Computed values

Compound, Symmetry, System, Theory, Calculated smallest direct gap [eV]
Mg₂Cd₂ZnS₅, Imm2, "(100) face, 8.0 Å thick film", HSE12s+SOC, 3.325